Computed values

CdMg2N2 (P-3m1, no. 164)
functional: GGA-PBE
average electron effective mass: 0.10 m0

B1 calcium telluride, 1 GPa
functional: GGA-PBEsol
average electron effective mass: 0.32 m0

half-Heusler titanium nickel tin (F-43m, no. 216)
functional: GGA-PBEsol
average electron effective mass: 0.73 m0
experimental value: electron mass 1.9 m_e (half-Heusler, polycrystal, 1.3e+19 carriers per cm³, 298 K, density-of-states, derived from Seebeck coefficient and carrier density, minor Ti6Sn5 and Sn phases, Seebeck and Hall)

Ruddlesden-Popper Sr2TiO4 (I4/mmm)
functional: r²SCAN
remark: doubtful
average electron effective mass: 0.65 m0